First-principles data

[SevenNet-l3i5 (machine-learned potential)] monoclinic CoFe4Ni4Pd5 (Pm, #6): ΔE_f = 0.1 eV atom⁻¹
[PBEsol+D3] SiGeBi2Te6 (P31m): ΔE_f = -0.2 eV atom⁻¹
[PBEsol+D3(BJ)] triclinic Cd4Mg2SSe5 (P1, #1): ΔE_f = -0.7 eV atom⁻¹
[HSE06] monoclinic Co2Mg3ScY (C2/m, #12): ΔE_f = 0.0 eV atom⁻¹